First-principles data

1. amorphous 1:4:1 indium-gallium-zinc oxide, O atom (bonded to 2 Ga and 1 Zn; 2.47 Å from the defect) at interstitial H (charge -1; as H on metal; nearest metals Ga at 1.7 Å, Ga at 1.8 Å, Ga at 2.7 Å, Ga at 2.9 Å and Zn at 3.2 Å): r2SCAN (remark: not checked against measurements; a learned potential made the glass; usually not the lowest form at this charge; without the cell's charged background, about 0.2 eV higher per unit of positive charge; with the core hole its sign may differ) O 1s binding energy shift without final-state effects, relative to the O average in the defect-free film -0.33 eV, initial-state O 1s core-level shift (CLS) from the same atom's binding energy in the pristine structure -0.37 eV
2. non-crystalline Ga-Zn oxide of metal composition Ga:Zn = 1:1, O atom (bonded to 1 Ga and 3 Zn; 3.20 Å from the defect) at an O vacancy holding one H (charge -1; as H on metal; the missing O was bonded to 2 Ga and 1 Zn; nearest metals Ga at 1.9 Å, Zn at 2.1 Å, Ga at 2.6 Å, Zn at 3.0 Å and Zn at 3.1 Å): r2SCAN (remark: not checked against measurements; a learned potential made the glass; metals trap two of the electrons; without the cell's charged background, about 0.2 eV higher per unit of positive charge; with the core hole its sign may differ) O 1s binding energy shift without final-state effects, relative to the O average in the defect-free film 0.01 eV, initial-state O 1s core-level shift (CLS) from the same atom's binding energy in the pristine structure 0.30 eV
3. non-crystalline In-Ga oxide of metal composition In:Ga = 1:2, O atom (bonded to 3 Ga; 2.71 Å from the defect) at interstitial H (charge +1; as a hydroxyl; nearest metals Ga at 2.4 Å, Ga at 2.5 Å, In at 2.6 Å, Ga at 2.9 Å and In at 3.3 Å): r2SCAN (remark: not checked against measurements; a learned potential made the glass; includes a lasting rearrangement of the glass; without the cell's charged background, about 0.2 eV higher per unit of positive charge; with the core hole its sign may differ) O 1s binding energy shift without final-state effects, relative to the O average in the defect-free film 0.03 eV, initial-state O 1s core-level shift (CLS) from the same atom's binding energy in the pristine structure -0.04 eV
4. amorphous 2:1:2 indium-gallium-zinc oxide, O atom (bonded to 1 In, 1 Ga and 2 Zn; 3.90 Å from the defect) at interstitial H (charge +1; as a hydroxyl; nearest metals Zn at 2.5 Å, Zn at 2.5 Å, Ga at 2.5 Å, In at 2.7 Å and In at 3.2 Å): r2SCAN (remark: not checked against measurements; a learned potential made the glass; without the cell's charged background, about 0.2 eV higher per unit of positive charge; with the core hole its sign may differ) O 1s binding energy shift without final-state effects, relative to the O average in the defect-free film 0.38 eV, initial-state O 1s core-level shift (CLS) from the same atom's binding energy in the pristine structure 0.10 eV